Computed values

compound & space group & system & functional & result \\
\hline
Pt₂Al₃ & P3̄m1, trigonal & neutral aluminum vacancy (VAl) (11-fold site), supercell of 30 atoms, under platinum-rich conditions & SevenNet-0 (machine-learned potential) & E_f -0.02 eV \\
B27 TiSi & - & neutral interstitial carbon (Cᵢ), supercell size: 32 atoms & r2SCAN & max. displacement of host atoms 0.171 Å \\